[PBE+U] rutile CrO2 (P42/mnm): D(E) averaged from about 0.4 eV below to about 0.4 eV above EF = 0.175 states/eV per atom, spin polarization ratio near the Fermi energy = 98.82 %, largest local spin magnetic moment μ_spin = 2.347 Bohr magnetons
[LAK] TiNaNBr (R3m): D(E) averaged from about 0.4 eV below to about 0.4 eV above EF = 0.217 states/eV per atom, spin polarization ratio near the Fermi energy = 67.26 %, largest local spin magnetic moment μ_spin = 0.828 Bohr magnetons
[LDA] ZrSeTe (P3m1), neutral native Se interstitial, calculated in a cell of 27 atoms: D(E) averaged from about 0.4 eV below to about 0.4 eV above EF = 0.357 states/eV per atom
[PBE] NiAgSrAs2 (I-4m2), ε_biaxial = +2%, strain plane (001): D(E) averaged from about 0.4 eV below to about 0.4 eV above EF = 0.401 states/eV per atom
[r²SCAN] Hf2CN (P2/m): D(E) averaged from about 0.4 eV below to about 0.4 eV above EF = 0.216 states/eV per atom
[PBEsol] Ta3Ge5Si (C2): D(E) averaged from about 0.4 eV below to about 0.4 eV above EF = 0.328 states/eV per atom
[PBEsol] Cu3Au-type Pb3Na: D(E) averaged from about 0.4 eV below to about 0.4 eV above EF = 0.416 states/eV per atom
[GFN1-xTB (tight binding)] WNbS2Se2 (P3m1): D(E) averaged from about 0.4 eV below to about 0.4 eV above EF = 0.527 states/eV per atom